According to HSE06-D3//r2SCAN+rVV10, HF on amorphous HfO$_{2}$ (6.7 F per nm²) (non-dissociative adsorption, θ = 0.84 nm⁻²) (remark: not checked against measurements; one small patch, and a learned potential made the glass; the surface is metastable, as it has a lower form; at best metastable, as a reacted form is lower in r2SCAN+rVV10; a bond of the surface opens) has an adsorption energy (negative if bound) of -1.06 eV.
At the DFT (r2SCAN) level, an N DB with two Si back bonds near the Si$_{3}$N$_{4}$/(001) Si interface (1.6 Å into the amorphous Si3N4 from interface 2, total charge 0, reaction: N-H → bare N + H in a nearby bond) (remark: one path at one site in one model; not checked against measurements) shows a forward barrier of 2.99 eV, a reverse barrier of 0.94 eV and a reaction energy (final less initial state) of 2.06 eV.